Simulation summary

LiSrPuBr6 (P-31c) by r2SCAN+rVV10 shifted to the HSE06 gap => refractive index at long wavelengths 1.75, electronic permittivity 3.05, refractive index at 589 nm 1.77, birefringence at long wavelengths 0.021, birefringence at 589 nm 0.022, Abbe number 43